trigonal CaCu2Si2Y [P-3m1] / r2SCAN / daylight through a 10 nm film 41 % / width of hyperbolic range 0.15 eV / mean interband ε2 from 800 to 2500 nm 34
monoclinic AlIn2LaSe6 [C2/c] / r²SCAN with spin–orbit coupling / valence spin splitting 0.00 meV / valence spin splitting coefficient α 0.00 eV Å / conduction spin splitting 0.00 meV / conduction spin splitting coefficient α 0.00 eV Å
Hf3ZnO [Cmcm] / r2SCAN / resistivity times mean free path along worst axis 41.8 ×10⁻¹⁶ Ω m²
CaLa2SnO6 [R3] / r2SCAN / energy above hull 34 meV/atom / cohesive energy 6.11 eV/atom / density 6.09 g/cm³ / formation energy with spin-orbit coupling -3.084 eV/atom
monoclinic BiCl [C2/m] / r2SCAN / r2SCAN gap without the coupling 0.75 eV
orthorhombic Ca2PtY [Amm2] / r2SCAN / interband ε2 (3 eV) 4.3 / interband ε2 (5 eV) 5.2
tetragonal BiCaLaO6Sr [P-4n2] / r2SCAN / quadrupole coupling size (Ca) 1.07 MHz / highest NQR line (Ca) 0.230 MHz / field gradient Vzz (La) 31.9 ×10²¹ V/m² / field gradient's asymmetry (La) 0.65 / quadrupole coupling size (La) 159 MHz / highest NQR line (La) 32.5 MHz
cubic CoGaNiTi [F-43m] / r2SCAN / formation energy -0.5 eV/atom